{"compound": "FeNi2 intermetallic", "space_group": "I4/mmm, No. 139", "system": "+1.6% isotropic strain within the (001) plane", "method": "PBEsol", "density of states within about 0.2 eV of the Fermi level [states/eV per atom]": 0.788, "mean Fermi velocity [10⁵ m/s]": 3.740, "spin polarisation near the Fermi level [%]": -52.34, "largest spin moment on one atom [μB]": 2.582, "energy relative to the unstrained cell [meV/atom]": 4.047, "mean in-plane stress, positive in tension [GPa]": 3.997}